Computed values

At the r2SCAN+rVV10 with HSE06 band edges level, an AlSb(100)/Sr2TiO4(001) stack shows a valence offset (film less substrate) of 3.20 eV and a conduction offset (film less substrate) of 1.22 eV.
At the r2SCAN+rVV10 with HSE06 band edges level, Ia-3 Dy2O3(110) on Ia-3 Y2O3(110) (remark: 4f levels left out) shows a valence offset (film less substrate) of 0.131 eV and a conduction offset (film less substrate) of -0.0556 eV.
At the r2SCAN+rVV10 with HSE06 band edges level, an AlInAs2(001) [zincblende (100)]/cubic ZnS(100) stack shows a valence offset (film less substrate) of 0.953 eV and a conduction offset (film less substrate) of -1.05 eV.
At the r2SCAN+rVV10 with HSE06 band edges level, an AlN(10-10)/Ag2O(100) stack shows a valence offset (film less substrate) of -0.386 eV and a conduction offset (film less substrate) of 4.23 eV.